PBEsol + transition-state theory with r²SCAN vibrations run on tetragonal LaSi2 [I4_1/amd, no. 141], stoichiometric crystal (remark: the same calculation in r2SCAN missed its lab check on diffusion in compounds; leaves out a mechanism that could be faster; a lower path may exist) finished: Arrhenius activation energy of the basal-plane mass-transport diffusion coefficient of La (not the tracer coefficient) at 300 °C = 3.87 eV, log10[D_La (cm² s⁻¹)] for net mass transport, not tracer diffusion, at 100 °C, ⊥ c = -54.0, log10[D_La (cm² s⁻¹)] for net mass transport, not tracer diffusion, at 300 °C, ⊥ c = -35.6, log10[D_La (cm² s⁻¹)] for net mass transport, not tracer diffusion, at 400 °C, ⊥ c = -30.6
PBEsol + transition-state theory with r²SCAN vibrations run on cubic Al2La [Fd-3m, no. 227], stoichiometric crystal (remark: the same calculation in r2SCAN missed its lab check on diffusion in compounds; a lower path may exist) finished: Arrhenius activation energy of the La net-transport diffusion coefficient (not the tracer one) at 300 °C = 2.17 eV, log₁₀ of the La diffusivity for net mass transport (not the tracer diffusivity) in cm²/s at 100 °C = -32.9, log₁₀ of the La diffusivity for net mass transport (not the tracer diffusivity) in cm²/s at 300 °C = -22.7, log₁₀ of the La diffusivity for net mass transport (not the tracer diffusivity) in cm²/s at 400 °C = -19.8